DFT-r2SCAN predicts that the (100) surface of PbPt6O8 (Pm-3) has an E_surf of 1.03 J/m².
DFT-r2SCAN predicts that the (2 1 -1) surface of monoclinic Ni₂OsIr₂ (C2/m, No. 12) (no spin) has an E_surf of 2.45 J/m².
r2SCAN+rVV10 gives the (110) surface of Ag6Sn3Ge3Si4P12 (Cm) (remark: may be polar) an E_surf of 1.00 J/m².
r2SCAN+rVV10 gives the (11-26) surface of SrCa3Al2Ge2O12 (R3m) an E_surf of 1.24 J/m².